Calculated properties

compound & space group & case & theory & remark & result \\
\hline
InZnMg & - & (11-20)-oriented film, roughly 9 angstroms thick & HSE12+SOC & doubtful & density of states within about 0.2 eV of the Fermi energy 0.399 states/eV per atom \\
monoclinic Au4PdSc & C2/m & - & PBEsol & - & lowest zone-center optical phonon frequency (negative if imaginary) 69.50 cm^-1 \\
monoclinic Al2In3P3Sb2(010) slab & Cm & 8.4 Å thick film & HSEsol & doubtful: it includes the strain energy of another functional's geometry & surface energy σ 0.64 J m⁻² \\
orthorhombic CrHfSi & Pnma & Y atom occupying a Hf lattice site, site fraction 1/8 & r2SCAN+rVV10 & - & energy of substitution 1.11 eV \\
cubic Rh3Cr & Pm-3m & - & PBEsol+SOC & - & magnetization M 0.30 μB per atom \\
rhombohedral AlBN2(11-20) slab & R3m & 4.3 Å thick film & r²SCAN & - & ionization energy 4.97 eV \\
YNi2Zn4 & - & (100) film, about 10 Å thick (on the ordered crystal's own axes) & LDA & - & work function Φ 4.31 eV \\
hexagonal SnHgCa(10-10) slab & P63mc & 4.2 Å thick film & r²SCAN & - & work function Φ 3.62 eV \\
rhombohedral ZrIn2I6 & R-3 & - & HSE06 & doubtful: the run may have ended in a false, metastable or unconverged electronic or spin state & theoretical smallest valence-to-conduction band gap at the same k-point 2.031 eV \\
CdHgTe2 & Pnma & (100) surface, 11.6 Å film & LDA & - & electron affinity 4.19 eV \\
tetragonal Pt8Ta & I4/mmm & - & EAM (force field) & - & average volume per atom 15.4 Å³ per atom \\
rhombohedral InAuO2 & R-3m & - & r²SCAN & - & theoretical E_gap 0.27 eV \\
monoclinic Pb5Mg2S5Se2 & Cm & Cl atom occupying a S lattice site (site 5 of 5), site fraction 1/15 & HSE06 & - & theoretical max. energy gap near EF 0.206 eV; theoretical electronic gap between occupied and empty levels 0.000 eV \\
tetragonal Zn3CuHf4(110) slab & P4/mmm & 6.8 Å thick film & r²SCAN & doubtful & density of states within about 0.2 eV of the Fermi energy 0.973 states/eV per atom \\
tetragonal GaCo3(100) slab & I4/mmm & 5.4 Å thick film & r²SCAN & - & theoretical E_gap 0.00 eV \\
orthorhombic Al8Pt2Rh5Ir & Fmmm & - & r²SCAN & - & ρ 10.05 g/cm3; mean nearest-neighbour distance 2.587 Å; mean nearest-neighbour (NN) distance of rhodium for a coordination number of 14 2.778 Å; mean nearest-neighbour (NN) distance of iridium for a coordination number of 14 2.774 Å \\